When substitutional chlorine on the arsenic site (ClAs) in zinc-blende GaAs (net spin 1 μB at charge +1 and 0 μB at charge 0) is calculated with HSE06 (remark: one charge is never the lowest (negative U); one vibration describes it poorly; from an extrapolated curve; such values missed their lab check), the mean number of phonons emitted (Huang–Rhys factor) on relaxing in charge state +1 from the charge 0 geometry is 100.
When the silicon–magnesium complex (SiC–MgSi) in 4H-SiC (P6_3mc, No. 186) (on the quasi-cubic site of C and the quasi-cubic site of Si, net spin 1 μB at charge +3 and 2 μB at charge +2) is calculated with DD-r2SCAN (remark: it has rearranged away from the named sites; one charge is never the lowest (negative U); one vibration describes it poorly; such values missed their lab check), the mean number of phonons emitted (Huang–Rhys factor) on relaxing in charge state +3 from the charge +2 geometry is 20, the effective phonon energy ħΩ in charge state +3, along the +3/+2 configuration coordinate is 21 meV, the mean number of phonons emitted (Huang–Rhys factor) on relaxing in charge state +2 from the charge +3 geometry is 28, the effective phonon energy ħΩ in charge state +2, along the +3/+2 configuration coordinate is 24 meV, the emission FWHM at 0 K for electron capture in charge state +3 is 0.29 eV and the FWHM at 0 K of the luminescence from hole capture by a centre of charge +2 is 0.27 eV.